First-principles data

r²SCAN gives AlMn8Ti3 (P3m1, #156) a shear modulus of elasticity of 82.1 GPa, a Young modulus of 180 GPa, a Poisson ratio (ν) of 0.10, a volumetric mass density of 6.04 g cm⁻³, a hydrostatic bulk modulus of 74.6 GPa and a universal anisotropy of 0.05. r²SCAN predicts that NiZrP2 (P4/nmm, #129) has a shear modulus of elasticity of 81.8 GPa, a Young modulus of 210 GPa, a Poisson ratio (ν) of 0.28, a volumetric mass density of 6.08 g cm⁻³, a hydrostatic bulk modulus of 162 GPa and a universal anisotropy of 0.05. r²SCAN predicts that Al4Mg2Ca3 (C2/m, #12) has a shear modulus of elasticity of 35.0 GPa, a Young modulus of 82.6 GPa, a Poisson ratio (ν) of 0.18, a volumetric mass density of 2.11 g cm⁻³, a hydrostatic bulk modulus of 41.4 GPa and a universal anisotropy of 0.37. r2SCAN+U gives ZnNiSiO4 (Cmcm) a shear modulus of elasticity of 74.1 GPa, a Young modulus of 195 GPa, a Poisson ratio (ν) of 0.31, a volumetric mass density of 5.05 g cm⁻³, a hydrostatic bulk modulus of 169 GPa and a universal anisotropy of 0.84.